Calculated properties

| Crystal | System | Functional | Remark | q_O (IAO, ground state) [e] |
|---|---|---|---|---|
| SiO2/4H-SiC(11-20) interface | O atom (bonded to 1 H at 1.00 Å, 1 C at 1.49 Å and 1 Si at 1.90 Å; bonded to the added H; 0.6 Å into the amorphous SiO2 from the interface) at an O vacancy with added H (charge +1; 0.7 Å into the amorphous SiO2 from the interface) in a stack | DFT-HSE06 | one small model of the interface; the passivant doesn't stay bonded at the defect | -0.51 |
| a-HfO2/a-SiO2 stack | added O atom (bonded to 1 O at 1.45 Å and 3 Hf at 2.19 to 2.42 Å; 3.4 Å into the amorphous HfO2 from the interface) at interstitial O (charge 0; 3.4 Å into the amorphous HfO2 from the interface) in a stack | DFT-HSE06 | one small model of the interface | -0.40 |
| HfO2/SiO2 on Si0.75Ge0.25(001) strained to Si | O atom (bonded to 2 Si at 1.61 to 1.65 Å with an angle of 143°; 4.2 Å from the defect's centre; 0.6 Å into the amorphous SiO2 from the Si0.75Ge0.25/SiO2 interface at the channel's upper face) at a Si vacancy with added H (charge -1; 2.6 Å into the Si0.75Ge0.25 from the Si0.75Ge0.25/SiO2 interface at the channel's upper face) in a stack | DFT-HSE06 | one small model of the interface; the alloy is an ordered stand-in | -0.91 |
| Si(001)/SiO2/Hf0.5Zr0.5O2 stack | O atom (bonded to 1 Hf at 2.01 Å and 2 Zr at 2.18 to 2.20 Å; 2.7 Å from the defect's centre; 1.9 Å into the amorphous Hf0.5Zr0.5O2 from the SiO2/Hf0.5Zr0.5O2 interface nearest the channel's lower face) at an O vacancy (charge 0; 2.8 Å into the amorphous Hf0.5Zr0.5O2 from the SiO2/Hf0.5Zr0.5O2 interface nearest the channel's lower face) in a stack | DFT-HSE06 | one small model of the interface | -0.80 |
| a-Al2O3/a-InGaZnO4 stack | O atom (bonded to 1 O at 1.45 Å and 2 Zn at 2.15 to 2.17 Å; bonded to the added O; 5.4 Å into the amorphous InGaZnO4 from the interface) at interstitial O (charge 0; 5.3 Å into the amorphous InGaZnO4 from the interface) in a stack | DFT-HSE06 | one small model of the interface; includes a wider rearrangement of the stack | -0.61 |
| SiO2 on Si0.75Ge0.25(001) strained to Si | O atom (bonded to 2 Si at 1.65 Å with an angle of 125°; 2.5 Å from the defect's centre; 1.4 Å into the Si0.75Ge0.25 from the interface) at interstitial H (charge 0; spin moment 1 μB; 0.6 Å into the amorphous SiO2 from the interface) in a stack | DFT-HSE06 | one small model of the interface; the alloy is an ordered stand-in; includes a wider rearrangement of the stack | -0.89 |
| a-Al2O3/β-Ga2O3(-201) | O atom (bonded to 1 H at 0.97 Å and 3 Ga at 2.04 to 2.17 Å; bonded to the added H; 0.7 Å into the β-Ga2O3 from the interface) at interstitial H (charge +1; 0.1 Å into the amorphous Al2O3 from the interface) in a stack | DFT-HSE06 | one small model of the interface; the glass has partly ordered | -0.66 |